First-principles data

r2SCAN with HSE06 band edges predicts that Re2P on ZnO(0001) (remark: this method failed its lab check) has an electron barrier of 0.01 eV and a hole barrier of 2.49 eV.

r2SCAN+rVV10 with HSE06 band edges predicts that the chalcopyrite CaGeN2(110)/rhombohedral Al2O3(11-23) heterojunction has a valence offset (film less substrate) of 1.85 eV and a conduction offset (film less substrate) of -2.34 eV.

a dielectric-dependent hybrid + spin-orbit coupling predicts that β-(Al0.25Ga0.75)2O3/β-Al1.25In0.25Ga0.5O3, coherently strained to (−201)-oriented β-Ga2O3 (remark: this method failed a lab check: barrier for holes) has a hole barrier from the first layer into the second of 0.106 eV.

r2SCAN+rVV10 with HSE06 band edges predicts that the orthorhombic Ba2ZnBi2(010)/rhombohedral Ga2O3(01-12) heterojunction has a valence offset (film less substrate) of 4.10 eV and a conduction offset (film less substrate) of -0.50 eV.

r2SCAN+rVV10 predicts that D03 Fe3Si(110) on a B3 AlSb(110) substrate has a shortest distance across of 2.42 Å and an interface dipole of 0.45 eV.

r2SCAN+rVV10 with HSE06 band edges predicts that P-3m1 Sm2O2S(0001) on Pn-3m SiC2N4(110) (remark: 4f levels left out) has a valence offset (film less substrate) of 0.45 eV and a conduction offset (film less substrate) of -1.18 eV.

HSE06 predicts that S-for-N substitution at the HfN(111)/GaN(0001) interface (2.85 × 10¹⁴ atoms per square centimeter) (remark: the reference site may not be converged; a lone dopant may differ; an idealized interface; the same calculation in r2SCAN failed its lab check on Si and Ge) has a segregation energy (from the interior of GaN) of -1.09 eV, a segregation energy (from the interior of HfN) of -1.15 eV and a partition energy (inside HfN less inside GaN) of 0.06 eV.

r2SCAN+rVV10 with HSE06 band edges predicts that Ccce AuSn4(001) on Fm-3m RbBr(100) (remark: this method failed a lab check: a barrier's change between two metals on one substrate) has an electron barrier of 2.58 eV and a hole barrier of 2.78 eV.